At the rev-vdW-DF2//r2SCAN+rVV10 level, the reaction O-Hf(C5H5)(NMe2)2* + H → O-Hf(C5H5)(NMe2)* + HNMe2 (ligand's removal by a hydrogen atom; following O-H* + HfCp(NMe2)3 → O-Hf(C5H5)(NMe2)2* + HNMe2; the grafted Hf is bonded to one O of the surface) on α-cristobalite SiO2(101) terminated by 4.9 non-geminal single silanol groups per nm² (periodic surface cell, 1.63 nm²) (remark: not checked against measurements; other bonds change too) shows a ΔE‡_rev (adsorbed products) of 1.05 eV and a ΔE‡_overall, largest rise from any state to a subsequent one, desorption step included of 1.04 eV.

According to ωB97M-V//ωB97X-D3(BJ), gaseous SnH(CO) (name: carbonylhydridotin) (remark: not checked against measurements) has an adiabatic ionization energy of 7.01 eV.

At the HSE06 level, Al on Si's site next to Au on Si's site in diamond cubic Si (Fd-3m) (charge -1, spin 1/2, about Cs symmetry, nucleus: Si with 3 Si at 2.32 to 2.37 Å and 1 Au at 2.40 Å, with the most spin, mean of 2 alike) (remark: the isotropic part lacks core polarization) shows a ²⁹Si a_iso of -93.1 MHz and an anisotropic ²⁹Si hyperfine constant b (A∥ = a + 2b) of -22.8 MHz.

At the PBE0-D3(BJ)//ωB97X-D3(BJ) level, the dissociation of an isolated IrO2(OH)2 molecule into IrO(OH)2 and O⁻ upon capture of a free electron (remark: not checked against measurements) shows a 0 K thermochemical limit for the reaction of 1.77 eV.

According to HISS, N occupying the oxygen site in amorphous 1:3:2 In-Ga-Zn oxide (site: O, original bonds: O–Ga 1.86 Å, O–Ga 1.89 Å, O–In 2.19 Å) (remark: a learned potential made the glass; not checked against measurements, and a related check on crystals missed; a single hole may be bound too weakly; one site in one model) has a transition level ε(0/−) measured down from the CBM of 2.09 eV and an acceptor ionization energy (0/−) of 1.68 eV.

At the r2SCAN+rVV10 level, the 180° domain wall on (110) in polar orthorhombic (Pca21) Zr0.75Hf0.25O2 (with the tetragonal pattern kept and the polar layers in register, cations ordered with one Hf in each 12-atom cell) (remark: not checked against measurements; the cell's two walls differ) shows a DW energy of 314.2 mJ/m², a domain-wall migration barrier for a one-step shift of the whole wall, with O staying in its cation tetrahedron of 52.9 mJ/m² and an electric field at which the rigid-wall migration barrier vanishes at 0 K, with oxygen staying inside its cation tetrahedron of 3.2 MV/cm.

At the ωB97X-D3(BJ) level, gaseous SnMe3(NHtBu)⁺ (doublet, cation of: (tert-butylamido)trimethyltin) shows a stockholder (Hirshfeld) charge on Sn of 0.63 e, a net Hirshfeld charge of each methyl (CH3) ligand of -0.03 e, a Hirshfeld charge on the tert-butylamido ligand of 0.46 e, a Sn Hirshfeld spin population of 0.02, a Hirshfeld spin population per CH3 ligand of 0.02 and a Hirshfeld spin population on the tert-butylamido ligand of 0.95.

According to r²SCAN, an O2_i molecule in a-In-Ga-Zn-O at an In:Ga:Zn atomic ratio of 1:1:4 (charge -2, as a peroxide ion, with O bonded to Ga at 2.07 Å, Zn at 2.07 Å, Zn at 2.14 Å, and O bonded to Zn at 2.03 Å, Zn at 2.15 Å) (remark: a learned potential made the glass) has an O–O bond length of 1.502 Å, an ω_max of the defect (harmonic, host fixed) of 798 1/cm and a mean q_Bader of that O of -0.72 e.

According to CCSD(T)//PBE0-D3(BJ), the gas-phase reaction Ti(OEt)4 → Ti(OEt)3 + OEt (remark: not checked against measurements) has a bond dissociation enthalpy at 298 K of 405.7 kJ mol⁻¹.

According to LAK on r2SCAN geometries, an In atom (bonded to 5 O at 2.06 to 2.29 Å) in non-crystalline In–Ga–Zn oxide with [In]:[Ga]:[Zn] = 1:1:2 (quenched, defect-free, sample ID 3) (remark: such values missed their lab check, which had only other elements; a learned potential made the glass) has a ¹¹⁵In nuclear quadrupole coupling constant (C_Q) of -294 MHz.

According to ωB97M-V//ωB97X-D3(BJ), gaseous VOF (name: fluorooxovanadium) has a multiplicity of the electronic ground state of 3.

According to DD-r2SCAN, a complex of Nb on the Hf site and an O vacancy in monoclinic HfO2 (O site with 4 Hf ligands, mean bond length 2.20 Å, net spin moment 2 μB when the charge is -1 and 1 μB when it is -2) (remark: such barriers missed their lab check, and real ones can be far lower) has a classical barrier to electron trapping by the defect in charge state -1, from configuration-coordinate curves of 0.01 eV and a Marcus-theory energy barrier to electron capture, initial charge -1 of 0.01 eV.

At the transition-state theory on HSE06-D3(BJ)//r2SCAN+rVV10 level, the reaction O-H* + Mo(NtBu)2(NMe2)2 → O-Mo(NtBu)2(NMe2)* + HNMe2 (Mo(NtBu)2(NMe2)2 = bis(tert-butylimido)bis(dimethylamido)molybdenum) on hydroxylated m-ZrO2(-111) surface (4.5 bridging OH/nm²) (10 Pa gas pressure, 1.33 nm² cell) (remark: r2SCAN+rVV10 missed its lab check on sticking probabilities; a lower path may exist; includes a rearrangement of the surface) shows a lg(r_net / s⁻¹) per site, competing pathways excluded, T = 150 °C of 3.3, a lg(r_net / s⁻¹) per site, competing pathways excluded, T = 250 °C of 4.1, a lg(r_net / s⁻¹) per site, competing pathways excluded, T = 350 °C of 4.0 and a lg(r_net / s⁻¹) per site, competing pathways excluded, T = 450 °C of 3.1.

At the LC-ωPBE-D3(BJ)/SMD//B3LYP-D4 level, the aqueous oxidation of the Ge-H bond of GeH(GeH3)2-H (a cluster model of germanium) by H2O2 with HCl (3 further explicit waters, etchant at 1 mol/L, its parts already together, one-step oxidation) (remark: this method missed its lab check; the change with temperature is unreliable; B3LYP-D4 and ωB97M-V disagree, so the saddle may be misplaced; ωB97M-V's barriers for Ge and SiGe are far above those from measured etch rates) shows a log10 of the Eyring rate constant per bond (s⁻¹) at 80 °C and 1 M preassociated etchant of -10.0.

According to HSE06, Al on Ga's site with added F near the interface of amorphous Al2O3 on amorphous InGaZnO4 (0.4 Å into the amorphous InGaZnO4 from interface 1) (remark: one site in one model; this method missed its lab check) has an isotropic hyperfine coupling constant A_iso of the 17O nucleus with the most spin density, charge state 0 of -63.5 MHz.

According to rev-vdW-DF2//r2SCAN+rVV10, the reaction Hf(NEtMe)4 → Hf(NEtMe)3* + NEtMe* (with further changes of bonds; Hf(NEtMe)4 = tetrakis(ethylmethylamido)hafnium) on wurtzite CoO(0001) with 5.7 bridging OH per nm² (a model of native cobalt oxide) (simulation cell cross-section 1.40 nm²) (remark: r2SCAN+rVV10 missed its lab check on barriers; a higher saddle may lie on the way; includes a rearrangement of the surface; this method nearly closes the oxide's gap) has an activation barrier relative to the adsorbed state of 0.56 eV.

According to DD-r2SCAN, a vacancy of O in HfZrO4 (Pc) (an ordered alloy, in its lowest form at each charge) (remark: not checked against measurements) has a lowest principal value of the defect elastic dipole, q = +2, Fermi energy at the valence-band maximum (expansion positive) of -5.3 eV, a middle of the three eigenvalues of the elastic dipole P, charge state q = +2, Fermi level pinned at the VBM, P > 0 for expansion of 3.7 eV and a largest elastic dipole eigenvalue at charge +2, Fermi energy at the valence-band maximum (positive if the lattice expands) of 5.1 eV.

According to r2SCAN+rVV10, the reaction SiH2Cl2(g) → SiH2Cl* + Cl* (dissociative adsorption) at the two atoms of one dimer (bare Si and bare Si) on otherwise hydrogen-terminated silicon (001)-(2×1) with one tin atom in the nearest equivalent top site not bonded to the reaction site (periodic surface cell, 2.36 nm²) (remark: not checked against measurements) has an adsorption energy before reaction, E(adsorbed) − E(separated) of -0.40 eV and a reaction energy ΔE, separated reactants → product of -2.42 eV.

At the a mean-field microkinetic model on r2SCAN+rVV10//rev-vdW-DF2 (worse than guessing on published processes) level, thermal ALD of RuSi on Ru/Si-terminated CsCl-type RuSi(110) from Ru(tmm)(CO)3, then SiH2I2 (doses: 10 Pa for 2 s then 100 Pa for 10 s, with 5 s purges, tmm: trimethylenemethane) (remark: this model missed its lab check; the model has no sink for the precursor's carbon, so any that stays limits growth; no growth of RuSi, with solid C favoured; that may be false, as this functional puts deposition too far uphill; not yet steady) shows a net Ru GPC at 200 °C of 0.00 atoms/nm², a net Si GPC at 200 °C of 0.0070 atoms/nm², a net Ru GPC at 400 °C of 0.0067 atoms/nm² and a net Si GPC at 400 °C of 0.010 atoms/nm².

At the r2SCAN + Boltzmann transport level, RhSi (MnP-type) (100) plane, Si-terminated, no roughness or adsorbates (terminated with the top layer 1.01 Å above the next ((Rh)) layer, (1×1) surface cell) (remark: this method missed its lab check on pure metals) shows a drift-momentum loss fraction 1 − p on electron scattering (specular = 0) of 0.229, a ⟨Δρ·d⟩ per surface, average over current directions, thick film of 5.57 μΩ cm nm, a resistivity size-effect coefficient per surface, Δρ × t, thick-film limit, transport along [010] of 2.11 μΩ cm nm, a resistivity size-effect coefficient per surface, Δρ × t, thick-film limit, transport along [001] of 9.03 μΩ cm nm, a pre-relaxation diffuseness 1 - p of electron scattering (0 if perfectly specular) of 0.154 and a resistivity increase due to surface scattering times film thickness, per surface, for thick films with specularity set to zero of 24.26 μΩ cm nm.

At the RPBE//r2SCAN+rVV10 level, the reaction O-AlMe2* → O-Al(CH2)* + CH4 (hydrogen transfer between ligands; following O-H* + AlMe3 → O-AlMe2* + CH4; the grafted Al is bonded to one O and one OH of the surface) on hydroxylated α-Al2O3(0001) with 15.3 bridging OH/nm² (periodic surface cell, 1.37 nm²) (remark: not checked against measurements) shows a reaction energy including product desorption of 1.59 eV, a surface reaction energy excluding product desorption of 1.68 eV and a desorption energy of the gas-phase product of -0.09 eV.

According to RPBE, a 4-atom Pt cluster on Cu(111) (unreacted with the surface) (remark: the same calculation in r2SCAN+rVV10 missed its lab check; a larger cell may hold a lower, longer shape; the heaped form may be barely stable, or a saddle) has an energy of the heaped or upright form less the flat-lying form of 0.98 eV.

At the BEEF-vdW on rev-vdW-DF2 geometries level, an ordered monolayer of the carboxylic acid C5H10O2 (R-COOH → RCOO* + ½ H2, R = butyl) on (110) face of bare molybdenum (1-molecule cell, 3.58 molecules/nm²) (remark: this kind of calculation missed its lab check; such changes were mostly too negative; a carboxylate has bent over, and binds through its carbon too) shows a ΔΦ of -0.76 eV.

According to ωB97M-V/SMD//B3LYP-D4 with 12 explicit outer waters, the water-solvated [Co(NO3)(OH)(H2O)4] complex (octahedral, quartet, ligand bound by 1 O; ligand, in any protonation state: nitrate) has a sum of IAO charges on the outer-shell water molecules of -0.04 e.